| formula | symmetry | case | functional | remark | calculated bandgap [eV] | measured |
|---|---|---|---|---|---|---|
| Ti2Ru4IrAl3 | P4mm | - | MVS | - | 0.00 | - |
| LiZnAsO4 | I-4 | on the lattice of LiZnPO4 | r²SCANh | - | 4.91 | - |
| Ba2MgF6 | I4/mmm | +0.75% biaxial strain in the (001) plane | PBEsol+D3 | - | 6.83 | - |
| HfTaNbIr | F-43m | - | PBEsol | - | 0.00 | - |
| ordered Ba0.5Sr0.5N3Cl | Pm | - | HSE06 | - | 5.45 | - |
| SrPdCd4 | P-6m2 | - | HISS+SOC | - | 0.00 | - |
| Mn5Si | Cmmm | - | PBEsol | - | 0.00 | - |
| WAu | Cmme | lattice parameters set to NbAu values | mBEEF | - | 0.00 | - |
| Nb4N5 | I4/m | - | r²SCAN | - | 0.00 | - |
| ordered chalcopyrite zinc tin phosphide | - | - | HISS+SOC | - | 2.05 | band gap 1.66 eV (chalcopyrite, at Γ) |
| LaGa2Al2 | I4/mmm | - | PBEsol+SOC | - | 0.00 | - |
| CsKCa2Sb2 | P4mm | - | DSH+SOC | - | 2.49 | - |
| ordered Ag2Si0.5Ge0.5Te3 | Cm | - | HSE06 | - | 0.00 | - |
| NbZr2C | Cmcm | under biaxial strain of +1% in the (010) plane | HSE06 | - | 0.00 | - |
| ordered Si0.5Ge0.5O2 | I41md | - | HSE06 | - | 5.29 | - |
| La2PtPb3 | Imm2 | - | TM | - | 0.00 | - |
| AlLa2Y | P4/mmm | lattice parameters set to MgLa2Y values | HSEsol | - | 0.00 | - |
| VWS4 | Amm2 | - | r²SCAN+rVV10 | - | 0.00 | - |
| AgAl7 | Pmmm | - | r²SCAN | - | 0.00 | - |
| ordered Ba0.5Sr0.5FeS3 | Fm-3m | - | PBEsol+SOC | - | 0.00 | - |
| MgLaRu2Ge2 | P4mm | - | PBEsol+DMFT | - | 0.00 | - |
| MgNiO2 | I41/amd | +2% biaxial strain in the (001) plane | HSE06 | not the ground state | 3.63 | - |
| La2Zn2PSbO2 | P4mm | [100] axis strained uniaxially by -1.5% | HSE06 | - | 0.78 | - |
| ordered Ga0.875Al0.125 | Fm-3m | - | HSE06 | - | 0.00 | - |